Computed values

[r2SCAN+rVV10 with PBEsol's Born charges and ε∞] B1 CaO with 4 substitutional Zn on the Ca sublattice per 16-formula-unit supercell, one quasi-random cell, stress-free, space group P1, pseudocubic axes a ≤ b ≤ c, single domain at 0 K and fixed strain (remark: not checked against measurements; functionals give different space groups; its force constants are noisier than usual): induced dipole moment per unit volume along a at 1 MV/cm (softer bias polarity) = 3.31 μC/cm2, volumetric energy density on charging to 1 MV cm⁻¹ in the dielectrically softer sense along a = 1.58 J/cm³
[r2SCAN+rVV10 with PBEsol's Born charges and ε∞] perovskite BaTiO3 with 1 Bi and 1 Na both substituting for Ba per 8 formula units, lowest arrangement found, stress-free, space group Cm, pseudocubic axes a ≤ b ≤ c, single domain at 0 K and fixed strain (remark: this method missed its lab check; functionals give different space groups; seems to include a switch that may be irreversible; the cell is polar, so this may be a frozen ferroelectric's response; its force constants are noisier than usual): field-induced polarization at 1 MV/cm along b in the softer sense = 13.59 μC/cm2, stored energy density at 1 MV/cm along the b axis for the softer field polarity = 3.83 J/cm³